r2SCAN+rVV10 with HSE06 band edges run on CdTe(110) covered by SnTe(110) (remark: this method missed its lab check) finished: valence offset (film less substrate) = 0.84 eV, conduction offset (film less substrate) = -0.19 eV